## tetragonal Zn3SSe2 (I-4m2, #119), biaxially strained by +0.8% in the (001) plane
PBEsol results
volume per atom: 21.3 A^3/atom